Calculated properties

| compound | space group | system | theory | remark | result |
|---|---|---|---|---|---|
| Rh5Sn7 | I4mm | - | HSE06 hybrid DFT | - | density of states within about 0.4 eV of the Fermi level 0.310 states/eV per atom |
| MgPd2Zn | I4/mmm | neutral Zn vacancy, 32-atom cell | HSE06 hybrid DFT | - | density of states within about 0.4 eV of the Fermi level 0.206 states/eV per atom |
| chromium gallium carbide MAX phase | - | - | optB86b-vdW | - | density of states within about 0.4 eV of the Fermi level 0.908 states/eV per atom |
| Sc6As5Se | C2/m | neutral antisite Se on the As sublattice (SeAs) (site 3 of 3), periodic cell with 36 atoms | r2SCAN+rVV10 | - | density of states within about 0.4 eV of the Fermi level 0.250 states/eV per atom |
| MgLa2Rh3Ge4 | P-4m2 | - | HSE03 | - | density of states within about 0.4 eV of the Fermi level 0.516 states/eV per atom |
| B3AlSb3As | Pmm2 | - | optPBE-vdW | - | density of states within about 0.4 eV of the Fermi level 0.061 states/eV per atom |
| Hf3TiC2N2 | P4/mmm | neutral antisite N on the C sublattice (NC) (next to 6 Hf), periodic cell with 32 atoms | HSE06 hybrid DFT | - | density of states within about 0.4 eV of the Fermi level 0.246 states/eV per atom |
| Ru2Al3 | I4/mmm | Mo substituting for Ru, 1 in 10 | rVV10 | - | density of states within about 0.4 eV of the Fermi level 0.336 states/eV per atom |
| UNi4Al | F-43m | neutral antisite U on the Ni sublattice (UNi), periodic cell with 24 atoms | mBEEF | - | density of states within about 0.4 eV of the Fermi level 1.352 states/eV per atom |
| HfIrRhSn | I-4m2 | Zr substituting for Hf, 1 in 8 | HSE06 hybrid DFT | doubtful | density of states within about 0.4 eV of the Fermi level 0.138 states/eV per atom |
| CaLaPt4In2 | P-6m2 | - | HSE06 hybrid DFT | - | density of states within about 0.4 eV of the Fermi level 0.355 states/eV per atom |
| Ta4Al2CN | P-3m1 | neutral N vacancy (VN), periodic cell with 32 atoms | AM05 | - | density of states within about 0.4 eV of the Fermi level 0.373 states/eV per atom |
| In8As3Sb5 | P-1 | Te substituting for Sb (site 3 of 3), 10% Te | GGA-PBEsol | - | density of states within about 0.4 eV of the Fermi level 0.517 states/eV per atom |
| WAl4 | Cm | Sb incorporated on the W sublattice (SbW) (11-fold site), 1 out of 6 | r2SCAN meta-GGA | - | density of states within about 0.4 eV of the Fermi level 0.272 states/eV per atom |
| Sn2AsTe | P-3m1 | neutral Sn vacancy (VSn) (next to 6 As), periodic cell with 36 atoms | BEEF-vdW | - | density of states within about 0.4 eV of the Fermi level 0.456 states/eV per atom |
| Ba2MgPd4Sb3 | P-4m2 | neutral antisite Sb on the Pd sublattice (SbPd) (site 1 of 3), periodic cell with 40 atoms | vdW-DF2 | - | density of states within about 0.4 eV of the Fermi level 0.447 states/eV per atom |
| Sc3Hf5P8 | R-3m | - | WC | - | density of states within about 0.4 eV of the Fermi level 0.355 states/eV per atom |
| BaSrAu4 | P6/mmm | neutral Sr vacancy, 24-atom cell | r2SCAN+D4 | - | density of states within about 0.4 eV of the Fermi level 0.257 states/eV per atom |
| Hf2ZrIr9 | P4/mmm | Pd incorporated on the Ir sublattice (PdIr) (site 3 of 4), 2.78% Pd doping | HSE06 hybrid DFT | doubtful: the k-mesh, or the interpolation on it, may be too coarse | density of states within about 0.4 eV of the Fermi level 0.465 states/eV per atom |
| MgIrP | P31m | neutral P vacancy (next to 6 Ir and 3 Mg), 27-atom cell | MVS | - | density of states within about 0.4 eV of the Fermi level 0.227 states/eV per atom |
| ScZn2Ge | P4/mmm | - | WC | - | density of states within about 0.4 eV of the Fermi level 0.315 states/eV per atom |
| Nb2CSe2 | - | Si incorporated on the C sublattice (SiC) in a sheet, 1 out of 9 | GGA-PBEsol | - | density of states within about 0.4 eV of the Fermi level 0.225 states/eV per atom |
| B2 VRu | Pm-3m | Si substituting for V, 1 in 16 | GGA-PBEsol | - | density of states within about 0.4 eV of the Fermi level 1.383 states/eV per atom |
| La3Pt3InGa2 | Amm2 | - | r2SCAN meta-GGA | - | density of states within about 0.4 eV of the Fermi level 0.614 states/eV per atom; shear modulus (Hill average) 24.37 GPa; Young's modulus (Hill average) 66.98 GPa; Poisson's ratio (Hill average) 0.374; longitudinal speed of sound in a polycrystal 3.433 km/s; transverse speed of sound in a polycrystal 1.538 km/s |